First-principles data

| Compound | Space group | Case | Theory | Remark | Result |
|---|---|---|---|---|---|
| ZrNiSn | Pnma | (100) surface | r2SCAN meta-GGA | perhaps lowered by a distortion | surface energy 1.63 J/m² |
| Ga1 Pd2 Si1 | P21, monoclinic | (10-1) face | r2SCAN meta-GGA | - | work function 4.77 eV |
| Sc5 Se4 Te4 | C2/m, monoclinic | (001) face | r2SCAN+rVV10 | - | surface energy 0.17 J/m² |
| Ba1 Ge4 O9 | Pnc2, orthorhombic | - | r2SCAN meta-GGA | - | shear modulus 46 GPa; Young's modulus 118 GPa |
| As1 Bi1 S3 | Pnma, orthorhombic | - | r2SCAN+rVV10 | - | net magnetic moment 0.00 μB per atom |
| Na1 O2 Sb1 | C2/c, monoclinic | - | HSE06 hybrid DFT | - | calculated band gap 2.66 eV |
| Cs11KMg2Ge16 | P21 | - | r2SCAN meta-GGA | - | volume 42.2 Å³ per atom |
| Be3 Mg1 Te4 | P-4m2, tetragonal | H_i defect | r2SCAN+rVV10, against HSE06's band edges | - | defect's donor level, below the conduction-band bottom 1.93 eV; defect's acceptor level, above the valence-band top 0.69 eV; defect's deepest level, from the nearer band edge 0.69 eV; formation energy of interstitial H⁺ at the valence-band top 1.39 eV |
| O4 Pd1 Zn2 | P4122, tetragonal | - | the study of doping limits (r2SCAN, against HSE06's band edges) | - | p-type doping limit above the valence-band top 1.32 eV; n-type doping limit below the conduction-band bottom 0.33 eV |
| Cu1 Na3 Nb4 O12 | R-3, rhombohedral | - | r2SCAN meta-GGA | - | volume 12.4 Å³ per atom |
| Be3 Bi1 Hf2 | R-3m, rhombohedral | - | r2SCAN+rVV10 | - | density 9.62 g/cm³; energy above competing phases 137 meV/atom; cohesive energy 4.73 eV/atom; states at Fermi level 0.65 per eV per atom |
| Ba2Au2Zn | Immm | - | r2SCAN meta-GGA | - | volume 29.8 Å³ per atom |